Computed values

Task: estimate the r²SCAN result for Y4N3 in No. 166.
Answer: density 5.43 g/cm³, energy above competing phases 20 meV/atom, cohesive energy 6.07 eV/atom and states at Fermi level 0.23 per eV per atom